{"compound": "ordered In0.5Ga0.5Te", "system": "two-dimensional structure", "method": "r²SCAN+D4", "heat of formation [eV/atom]": -0.37}
{"compound": "Zn2HgCdSe2Te2", "space_group": "#25", "system": "1 + 1 superlattice", "method": "Stillinger-Weber (force field)", "V/N [A^3/atom]": 28.0}